formula; symmetry; system; method; remark; formation energy [eV/atom]; experiment
MgSnPSb; I212121, #24; -; PET-OMat-S (machine-learned potential); -; -0.19; -
Ge6Se5Te; C2/m, #12; -; DFT (LDA); doubtful: it includes the strain energy of another functional's geometry; -0.17; -
W2ReS6; P-6m2, #187; -; DFT-r2SCAN; doubtful: it includes the strain energy of another functional's geometry; -0.73; -
Sc5In3; Cmmm, #65; -; r²SCAN-L; doubtful: it includes the strain energy of another functional's geometry; -0.35; -
Bi2Ga2Te3S3; Pm; -; DFT (LDA); doubtful: it includes the strain energy of another functional's geometry; -0.28; -
RhIn3; Cmcm; -; MACE-MPA-0 (machine-learned potential); -; -0.27; -
Ti4CoPt; P4/mmm, #123; -; MS0; -; -0.60; -
AuPS2; Pm, #6; -; rev-vdW-DF2; -; -0.17; -
rock-salt mercury(II) selenide; Fm-3m, #225; initial symmetry I4/mmm; DFT-r2SCAN; -; -0.12; HgSe (cubic, F-43m): formation enthalpy -59 kJ/mol
NbMoAl6; Cmmm, #65; -; DFT-PBEsol; -; -0.35; -
InSb3S3Te3; Pm, #6; -; HSE06+D3(BJ); doubtful: it includes the strain energy of another functional's geometry; -0.25; -
Cd7S2Se2Te3; R-3m, #166; -; DFT-PBEsol; -; -0.37; -
Sn2ZnO3; P21/m; -; r²SCAN+rVV10; -; -1.36; -
Ru5Ni2Ge4; P3m1, #156; -; DFT-PBEsol; -; -0.10; -
GeSn4S7Se3; P3m1, #156; -; r²SCAN+rVV10; -; -0.46; -
BaHfNb2O8; P-3m1; -; DFT-PBEsol; -; -3.03; -
Ru6Ag6CuNi3; Fmm2, #42; -; r²SCAN+rVV10; -; 0.43; -
Pb2HfSe4; I4/mmm, #139; -; DFT-HSE06; -; -0.76; -
LuTaO4 (lutetium orthotantalate); Cmc21, #36; -; DFT-r2SCAN; -; -3.45; -
Zr2VNiGe2; P-4m2; -; MACE-MPA-0 (machine-learned potential); -; -0.66; -
FePSe4; C2/m; -; r²SCAN-L; doubtful: it includes the strain energy of another functional's geometry; -0.18; -
Ag7Al; I4/mmm, #139; -; DFT-HSE06; doubtful: it includes the strain energy of another functional's geometry; -0.02; -
Cs2CuAuCl6; I4/mmm, #139; -; DFT-HSE06; -; -1.19; -
Cs2SiF6 (caesium hexafluorosilicate); Fm-3m, #225; -; DFT-HSE06; doubtful: it includes the strain energy of another functional's geometry; -3.31; formation enthalpy -2801 kJ/mol (298 K)